We ran r²SCAN on HSE06 geometries on nitrogen incorporated on the oxygen sublattice paired with nitrogen incorporated on the oxygen sublattice (N_O–N_O) in ordered Hf₀.₅Zr₀.₅O₂ [#7] (polar orthorhombic phase, Hf and Zr in alternate (001) planes, charge +3, spin 1/2, on the O site with 2 Hf and 1 Zr at a mean 2.11 Å and the O site with 2 Hf and 2 Zr at a mean 2.19 Å, about C1 symmetry, nucleus: O with 2 Hf at 2.04 to 2.15 Å and 1 Zr at 2.18 Å, 2.61 Å from the atom with the most spin) (remark: in a test radical the isotropic part was over 25% off the all-electron value) and found that its isotropic ¹⁷O hyperfine coupling a is -11.5 MHz and its axial ¹⁷O hyperfine coupling b (A∥ = a + 2b) is -4.43 MHz.

When strontium incorporated on the hafnium sublattice paired with sulfur incorporated on the oxygen sublattice (Sr_Hf–S_O) in monoclinic HfO₂ (charge +1, spin 1/2, on the O site with 3 Hf at a mean 2.08 Å, about C1 symmetry, nucleus: O with 3 Hf at 2.04 to 2.13 Å, 2.55 Å from the atom with the most spin) is calculated with DD-PBE0 on HSE06 geometries (remark: this charge is never the stable one), the isotropic ¹⁷O hyperfine coupling a is -17.7 MHz, the axial ¹⁷O hyperfine coupling b (A∥ = a + 2b) is -9.17 MHz, the quadrupole coupling eQVzz/h of ¹⁷O is 0.97 MHz and the net spin on the atom (in its Voronoi cell) is 0.057 electrons.

When nitrogen incorporated on the oxygen sublattice paired with fluorine incorporated on the oxygen sublattice (N_O–F_O) in theta-Al₂O₃ [#12] (charge +1, spin 1/2, on the O site with 3 Al at a mean 1.83 Å and the O site with 3 Al at a mean 1.79 Å, about C1 symmetry, nucleus: O with 3 Al at 1.76 to 1.89 Å, 2.72 Å from the atom with the most spin) is calculated with DD-PBE0 on HSE06 geometries, the isotropic ¹⁷O hyperfine coupling a is -2.52 MHz, the axial ¹⁷O hyperfine coupling b (A∥ = a + 2b) is -2.58 MHz, the quadrupole coupling eQVzz/h of ¹⁷O is 3.34 MHz and the net spin on the atom (in its Voronoi cell) is 0.012 electrons.

When chromium incorporated on the titanium sublattice (Cr_Ti) in tetragonal SrTiO₃ [#140] (charge +1, spin 1/2, about C1 symmetry, nucleus: O with 1 Ti at 1.83 Å, 1 Cr at 2.11 Å and 4 Sr at 2.70 to 2.77 Å, 2.11 Å from the atom with the most spin) is calculated with PBEsol on HSE06 geometries (remark: some of the distortion may be the host's own), the isotropic ¹⁷O hyperfine coupling a is -0.43 MHz, the axial ¹⁷O hyperfine coupling b (A∥ = a + 2b) is -1.54 MHz, the quadrupole coupling eQVzz/h of ¹⁷O is -1.34 MHz and the net spin on the atom (in its Voronoi cell) is 0.010 electrons.

When osmium incorporated on the titanium sublattice (Os_Ti) in rutile TiO₂ [#136] (charge 0, spin 1, about D2h symmetry, nucleus: O with 2 Ti at 1.90 to 1.97 Å and 1 Os at 2.01 Å, 2.01 Å from the atom with the most spin, mean of 4 alike) is calculated with DFT-HSE06, the isotropic ¹⁷O hyperfine coupling a is -1.57 MHz, the axial ¹⁷O hyperfine coupling b (A∥ = a + 2b) is -4.29 MHz, the quadrupole coupling eQVzz/h of ¹⁷O is -3.91 MHz, the field-gradient asymmetry η is 0.39, the net spin on the atom (in its Voronoi cell) is 0.053 electrons and the net p spin on the atom (in its PAW sphere) is 0.031 electrons.

When As on Ge's site next to F on O's site in rutile GeO2 [P42/mnm] (charge +1, spin 1/2, about Cs symmetry, nucleus: O with 2 Ge at 1.86 to 1.93 Å and 1 As at 1.90 Å, 1.9 Å from the atom with the most spin) is calculated with r²SCAN on HSE06 geometries (remark: this charge is never the stable one; in a test radical the isotropic part was over 25% off the all-electron value), the isotropic ¹⁷O hyperfine coupling a is -97.9 MHz and the axial ¹⁷O hyperfine coupling b (A∥ = a + 2b) is -19.1 MHz.

When silicon incorporated on the lanthanum sublattice paired with germanium incorporated on the lanthanum sublattice (Si_La–Ge_La) in hexagonal La₂O₃ (charge +1, spin 1/2, about C1 symmetry, nucleus: O with 1 Si at 1.67 Å and 2 La at 2.42 to 2.43 Å, 2.77 Å from the atom with the most spin) is calculated with r²SCAN on HSE06 geometries (remark: this charge is never the stable one; in a test radical the isotropic part was over 25% off the all-electron value), the isotropic ¹⁷O hyperfine coupling a is -41.1 MHz and the axial ¹⁷O hyperfine coupling b (A∥ = a + 2b) is -6.58 MHz.

We ran PBEsol on HSE06 geometries on a vacant oxygen site paired with zirconium incorporated on the yttrium sublattice (Va_O–Zr_Y) in cubic Y₂O₃ [#206] (charge 0, spin 1/2, on the Y site with 6 O at a mean 2.28 Å, about C1 symmetry, nucleus: O with 1 Zr at 2.14 Å and 3 Y at 2.24 to 2.30 Å, 2.14 Å from the atom with the most spin) and found that its isotropic ¹⁷O hyperfine coupling a is -1.86 MHz, its axial ¹⁷O hyperfine coupling b (A∥ = a + 2b) is -2.82 MHz and its net spin on the atom (in its Voronoi cell) is 0.044 electrons.